Calculated properties

With DFT-PBE, we obtain for hexagonal SiC [P6$_3$/mmc, #194] (remark: doubtful: it includes the strain energy of another functional's geometry) a ΔE relative to P3m1 of 792.8 meV atom⁻¹.